DFT results

Q: What does rev-vdW-DF2 give for inward diffusion of F at the Al-terminated gamma-TiAl(110) surface (indices of the four-atom cell, the most weakly bound atom of an adsorbed layer of 10.2 F atoms/nm² (7 per cell), with the others left on the surface, from its most stable site on the surface to that up to 2.15 Å deep) (remark: not checked against measurements; a lower route may have been missed; rough, as the saddle is mainly a motion of other atoms)?
A: The zero-point energy correction to the barrier is -0.01 eV and the frequency prefactor evaluated at 300 °C is 3.2e+12 s⁻¹.

Task: estimate the rev-vdW-DF2 result for inward diffusion of H at the Mo(111) surface (the most weakly bound atom of an adsorbed layer of 15.5 H atoms/nm² (8 per cell), with the others left on the surface, from its most stable site on the surface to that up to 2.15 Å deep) (remark: not checked against measurements; a lower route may have been missed; rough, as the saddle is mainly a motion of other atoms).
Answer: zero-point energy correction to the barrier 0.02 eV and frequency prefactor evaluated at 300 °C 7.2e+12 s⁻¹

Q: What does rev-vdW-DF2 give for inward migration of O at the NiAl(100) surface with Al termination (7 O adatoms per cell (10.6 per nm²), the least tightly bound one going from its lowest-energy adsorbed state to its lowest-energy absorbed state up to 2.15 Å deep, the rest staying on the surface) (remark: not checked against measurements; the layer reconstructs the surface, and other reconstructions may be lower; metastable, as a structure with a displaced host atom lies lower; a whole plane shifted sideways, so it may depend on the slab's size; rough, as the saddle is mainly a motion of other atoms; the saddle leads to a state with a displaced host atom)?
A: The zero-point energy correction to the barrier is -0.02 eV and the frequency prefactor evaluated at 300 °C is 6.6e+12 s⁻¹.